First-principles data

DFT-PBEsol run on Ru2B3C (space group Fmm2) finished: density of states N(E) averaged over approximately E_F ± 0.4 eV = 0.442 states/eV per atom, ω_max(Γ) of the simulation cell = 821.2 cm⁻¹
HSE03 run on YScSe2 (space group P-3m1), neutral Sc-on-Y antisite, 36-atom cell finished: density of states N(E) averaged over approximately E_F ± 0.4 eV = 0.515 states/eV per atom
DFT-PBEsol run on monoclinic RuCu₄Al₅ intermetallic (space group Cm, no. 8), neutral antisite Ru on the Al sublattice (RuAl) (next to 5 Al, 5 Cu and 1 Ru), 30-atom supercell finished: density of states N(E) averaged over approximately E_F ± 0.4 eV = 0.404 states/eV per atom
DFT-PBEsol run on monoclinic Pd₈Te₇Cl (space group Cm, no. 8), near configuration finished: density of states N(E) averaged over approximately E_F ± 0.4 eV = 0.515 states/eV per atom
AM05 run on cubic LaMnAl₃ intermetallic (space group Pm-3m, no. 221), neutral interstitial N (Nᵢ), 40-atom supercell finished: density of states N(E) averaged over approximately E_F ± 0.4 eV = 0.363 states/eV per atom
r2SCAN+D3(BJ)-ATM run on Y3Al2 (space group P4/mbm), neutral Al vacancy, 30-atom cell finished: density of states N(E) averaged over approximately E_F ± 0.4 eV = 1.075 states/eV per atom
hybrid DFT (HSE06) run on Pt8In (space group I4/mmm) finished: density of states N(E) averaged over approximately E_F ± 0.4 eV = 0.731 states/eV per atom
DFT (r2SCAN) run on rhombohedral Fe₃Ga₂ intermetallic (space group R-3m, no. 166) (remark: doubtful: the run may have ended in a false, metastable or unconverged electronic or spin state) finished: density of states N(E) averaged over approximately E_F ± 0.4 eV = 0.530 states/eV per atom, spin polarization P close to the Fermi level = -46.17 %, maximum site-projected spin moment = 2.709 Bohr magnetons